| Compound | System | Method | Remark | (−1/−2) CTL below the CBM [eV] | (−1/−2) CTL above the VBM [eV] |
|---|---|---|---|---|---|
| interstitial O in amorphous InGaZnO4 of low density (5.53 g/cm³) | at a site where it rests at charge 0 as a peroxide ion, with O bonded to Ga at 1.87 Å, Zn at 1.95 Å, and O bonded to Zn at 1.96 Å, Zn at 2.19 Å | DD-PBE0 | a learned potential made the glass; not checked against measurements, and a related check on crystals missed; a single hole may be bound too weakly; one site in one model | 1.34 | 2.38 |